When W2Ir4CuNi (space group P4/nmm, #129) is calculated with MACE-MPA-0 (machine-learned potential), the atomic volume is 14 Å^3/atom. We ran rev-vdW-DF2 on BiSF (space group P6_3mc, #186) (lattice fixed to that of BiSeF) and found that its elastic constant C13 is 16.60 GPa, its elastic constant C33 is 6.53 GPa, its elastic constant C44 is 7.93 GPa, its Poisson's ratio (Hill) is 0.261, its longitudinal wave speed cL in a polycrystal is 2.237 km/s and its polycrystalline transverse sound velocity is 1.272 km/s. When cinnabar cadmium telluride (under +3.6% shear between [11-20] and [0001]) is calculated with HSE12s, the calculated band-gap energy is 1.1 eV. When unstrained CdTe (F-43m) is measured, the band gap is 1.56 eV (0 K). When Sc2Cu2In (space group P4/mbm, #127) is calculated with PBEsol, the atomic volume is 17 Å^3/atom.